Simulation summary

formula, space group, case, method, remark, result
NbZr₃HfN₅(010) surface, "Imm2, orthorhombic", 9.0 Å film, DFT (r2SCAN), -, mean nearest-neighbor separation 2.203 angstrom; separation of the film's two opposite outermost atomic planes 7.199 angstrom; shortest interatomic distance 2.105 angstrom
SeO₂, "Pmc2₁, orthorhombic", "substitutional gallium on the selenium site (site 2 of 2), 1 in 8", HSE03, doubtful, computed largest gap near E_F 2.906 eV